NH2- and NH-covered beta-phase Si3N4(0001) (6.0 and 6.0 per nm², respectively), C atom (in C8H24N4Ta; bonded to 3 H and N; one of 8 alike) of the adsorbed product of the step N-H* + Ta(NMe2)5 → N-Ta(NMe2)4* + HNMe2, coverage 0.67 per nm² / PBEsol ΔSCF on r2SCAN+rVV10 geometries (remark: not checked against measurements; the product may have lower forms) / core-level C 1s binding-energy shift (relative to C bonded to 3 H and N in gaseous Ta(NMe2)5): -1.23 eV
bilayer of H-WSTe (Te-W-S from the bottom) on WSe2 sliding from AbA BaB to AbA CbC stacking, sites lettered from the bottom, anions in capitals, strained to a common lattice / DFT (LDA) (remark: not checked against measurements) / a: 3.276 Å / change in the vacuum-to-vacuum electric potential difference, top minus bottom: 20.3 mV / out-of-plane 2D switchable polarisation (magnitude of ΔPz/2): 0.090 pC/m / sliding energy barrier from AbA BaB stacking: 54.60 meV per unit cell / sliding barrier per area (initial stacking AbA BaB): 5.876 meV/Å² / energy barrier to leaving the AbA CbC stacking order by sliding: 0.31 meV per unit cell
gaseous RuH(OH)(CO)4 / ωB97X-D3(BJ) / net dipole moment: 2.18 D
amorphous InGaZnO_x (In/Ga/Zn molar ratio 2/1/3), In atom (bonded to 7 O at 2.12 to 2.52 Å), defect-free, quenched sample 1 / DFT (r2SCAN) (remark: such values missed their lab check, which had only other elements; a learned potential made the glass) / C_Q (e²qQ/h) of ¹¹⁵In: 183 MHz / EFG tensor asymmetry: 0.89